Compound  Symmetry  Case  Functional  Result
CuCd2GaS4  I-42m  -1.5% uniaxial strain along [001], other dimensions held  r2SCAN meta-GGA  hole mass (harmonic mean over directions) 0.707 m_e; energy relative to the unstrained cell 1.598 meV/atom; uniaxial stress, positive in tension -1.480 GPa
CuNCO  Cmcm  at 8 GPa  TASK  hole mass (harmonic mean over directions) 1.012 m_e
C10H12N2  P21/c  at 1 GPa  r2SCAN+D3(BJ)  hole mass (harmonic mean over directions) 1.720 m_e
CaPdO3  P63/mmc  at 12 GPa  r2SCAN meta-GGA  hole mass (harmonic mean over directions) 1.923 m_e